{"formula": "the gas-phase dissociative electron attachment e⁻ + PtBr(CO) → Pt(CO) + Br⁻", "xc": "B2GP-PLYP-D3(BJ)//ωB97X-D3(BJ)", "remark": "not checked against measurements; includes a large, rough spin-orbit shift", "reaction threshold energy from thermochemistry at 0 K [eV]": -0.73}